First-principles data

Calculations on Ba2Pd6GeAs (R-3m) with DFT (r2SCAN) yield a heat of formation of -0.71 eV/atom. With hybrid DFT (HSE06), we obtain for N on the O site in VOF2 (vanadium oxydifluoride) (P21/c) (substitution level 1/8) (remark: doubtful) a computed widest gap in the density of states around EF of 3.146 eV. With TASK, we obtain for the (100) surface of Al5P2AsSb2 (Imm2) (4.1 Å film) an electron affinity χ of 3.11 eV. With DFT-PBEsol, we obtain for a neutral missing Mg atom in MgCd3Se4 (P3m1) (32-atom supercell, elemental reference states) (remark: doubtful) a ΔEf of 4.86 eV. Calculations on a sheet of TiCl2 (C2/m) (1 layer) with HSEsol yield a computed energy band gap of 0.99 eV. Calculations on Hf6Zr2N (Fm-3m) with optB88-vdW (remark: doubtful: it includes the strain energy of another functional's geometry) yield a heat of formation of -0.48 eV/atom. Calculations on a (110)-oriented HfTiCu surface (I4mm) (d_slab = 10.7 Å) with hybrid DFT (HSE06) yield a computed energy band gap of 0.00 eV. Calculations on NaLiZnTe2 (P3m1) with DFT-PBEsol yield a compression modulus of 28 GPa. Calculations on P on the S site in In3Se2S (C2/m) (substitution level 1/6) with rVV10 (remark: doubtful: the cells may differ in a second way, such as a distortion that only some of them made, so their differences needn't come from the stated change) yield a computed widest gap in the density of states around EF of 0.361 eV. Calculations on a neutral missing Pt atom (site 2 of 2) in TiPt3Se8 (P-3m1) (36-atom supercell, elemental reference states) with r2SCAN+D3(BJ) yield a ΔEf of 3.53 eV. Calculations on Ir on the Rh site (next to 12 Rh) in Rh7Co (Fm-3m) (substitution level 1/28) with OFR2 (remark: not the ground state) yield a density of electronic states g(E) within roughly 0.4 eV on either side of the Fermi level of 1.305 states/eV per atom, an electron spin polarization in an energy window around EF of -1.41 %, a net spin magnetic moment per cell of 13.89 μB and a largest local magnetic moment (spin contribution) of 2.063 μB. With MACE-MPA-0 (machine-learned potential), we obtain for Zr4Ti2NbN7 (R-3m) a c44 of 154.8 GPa and a polycrystalline Poisson's ratio ν (Hill average) of 0.293.